Calculated properties

With r²SCAN, we obtain for a (100) slab of Tl4HgS2 (P-1) (15.5 Å film) an electron affinity of 3.12 eV.